First-principles data

A random substitutional alloy of Mg₂Ge₀.₇₄₃Si₀.₂₅₇ (space group Fm3̄m) was studied in r2SCAN meta-GGA, where its E_form equals -0.31 eV/atom.
A random substitutional alloy of FeₓSc₁₋ₓF₃ (x = 0.75) (space group R3̄c) was studied in r2SCAN+U, where its E_form equals -3.04 eV/atom.
Within r2SCAN meta-GGA, a random alloy of Ir0.746Ag0.254 (space group Fm-3m) is found to have an E_form of 0.28 eV/atom.
Sr3FeRhO7 (space group I4mm) was studied in r2SCAN meta-GGA, where its E_form equals -2.23 eV/atom.
Within r2SCAN meta-GGA, a random substitutional alloy of SrHfₓZr₁₋ₓO₃ (x = 0.25) (space group I4/mcm) (remark: The cell didn't keep the structure that is given, since the atoms of one kind of site moved 0.36 Å together, so its values are those of a distorted form) is found to have an E_form of -3.60 eV/atom.
A random alloy of Nb0.25V0.75As2 (space group C2/m) was studied in r2SCAN meta-GGA, where its E_form equals -0.46 eV/atom.
Within r2SCAN meta-GGA, a random substitutional alloy of GaₓAl₁₋ₓAs (x = 0.636) (space group F4̄3m) is found to have an E_form of -0.51 eV/atom.
Hf₃Al₄C₆ (space group R3̄m) was studied in r2SCAN meta-GGA, where its E_form equals -0.61 eV/atom.
SrIrO₄ (space group C2/c) was studied in r2SCAN meta-GGA, where its E_form equals -1.61 eV/atom.
Within r2SCAN meta-GGA, a random alloy of Pt3Ge0.75Al0.25 (space group I4/mcm) (remark: The cell didn't keep the structure that is given, since the atoms of one kind of site moved 0.17 Å together, so its values are those of a distorted form) is found to have an E_form of -0.42 eV/atom.
Li₂WBr₆ (space group R3̄) was studied in r2SCAN+U+rVV10, where its E_form equals -1.10 eV/atom.
PuBr₂F (space group P6₃/mmc) was studied in r2SCAN+rVV10, where its E_form equals -2.70 eV/atom.
Within r2SCAN+U, a random substitutional alloy of Ca(VₓAl₁₋ₓ)₂O₄ (x = 0.375) (space group Pnma) is found to have an E_form of -3.15 eV/atom.
Within r2SCAN meta-GGA, BaNb5O8 (space group P4/m) is found to have an E_form of -2.72 eV/atom.
delafossite PdCrO₂ was studied in r2SCAN meta-GGA, where its E_form equals -1.69 eV/atom.
A random substitutional alloy of Ti₂GaC₀.₇₅N₀.₂₅ (space group P6₃/mmc) was studied in r2SCAN meta-GGA, where its E_form equals -0.98 eV/atom.
A random substitutional alloy of LaPd₂Ga₀.₅Sb₁.₅ (space group P4/nmm) was studied in r2SCAN meta-GGA, where its E_form equals -0.94 eV/atom.
A random substitutional alloy of CdTe₁₋ₓSₓ (x = 0.257) (space group F4̄3m) was studied in r2SCAN+rVV10, where its E_form equals -0.57 eV/atom.
Within r2SCAN meta-GGA, a random substitutional alloy of C₁₋ₓSiₓ (x = 0.069) (space group Fd3̄m) is found to have an E_form of 0.35 eV/atom.
A random substitutional alloy of CoₓGa₁₋ₓPt₃ (x = 0.5) (space group Pm3̄m) was studied in r2SCAN meta-GGA, where its E_form equals -0.28 eV/atom.
Dy₂CuGe₄O₁₂ (space group P1̄) was studied in r2SCAN meta-GGA, where its E_form equals -2.29 eV/atom.
CaNb₂O₄ (space group Pbcm) was studied in r2SCAN meta-GGA, where its E_form equals -2.93 eV/atom.
A random substitutional alloy of GaP₁₋ₓAsₓ (x = 0.25) (space group P6₃mc) was studied in r2SCAN meta-GGA, where its E_form equals -0.49 eV/atom.
HgTcBr₄ (space group P1̄) was studied in r2SCAN+rVV10, where its E_form equals -0.49 eV/atom.